Simulation summary

| Crystal | Space group | Method | Formation enthalpy [eV/atom] |
|---|---|---|---|
| Ag1 Ba1 F1 S1 | P4/nmm, No. 129 | r2SCAN meta-GGA | -2.27 |
| Co1 Fe1 Ni2 | I-4, No. 82 | r2SCAN meta-GGA | -0.03 |